| Compound | Case | Theory | Remark | Result |
|---|---|---|---|---|
| F-atom loss on electron ionization of gaseous SnF4(C2H4) (products: SnF3(C2H4)⁺ + F + 2 e⁻) | - | B2GP-PLYP-D3(BJ)//ωB97X-D3(BJ) | not checked against measurements | thermochemical threshold energy at 0 K 12.62 eV |
| silicon dangling-bond defect with one germanium, one oxygen and one silicon neighbor close to the interface of SiO2 on Si0.5Ge0.5(001) strained to the silicon lattice constant | Si0.5Ge0.5 side of interface 2, d = 0.7 Å | HISS | one site in one model; the same calculation in HSE06 failed its lab check on Si and SiC | effective correlation energy U (charge 0) 1.01 eV |
| bare Co(0001) | reaction CoCp2 → C10H9Co* + H* (by C-H scission; CoCp2 = bis(cyclopentadienyl)cobalt) at a full inhibitor layer of aniline (bound by aniline → C6H6N* + ½ H2; 2.0 per nm²), less one molecule per cell,, 1.47 nm² cell, gas at 10 Pa | transition-state theory on r2SCAN+rVV10 | not checked against measurements; an unconfirmed saddle; with estimated vibrations | log10 of the prefactor of the reaction from the adsorbed state in s⁻¹ (250 °C) 11.2; log10 of the rate constant of the reaction from the adsorbed state in s⁻¹ (250 °C) 8.8 |
| hexafluoroacetylacetone (enol) adsorbed on bare monoclinic ZrO2(-111) | not dissociated, surface concentration 0.75E14 cm-2 | r2SCAN+rVV10 | at best metastable, as a reacted form is lower in r2SCAN+rVV10 | net Bader charge on the adsorbate -0.24 e; vacuum level shift on adsorption 0.25 eV |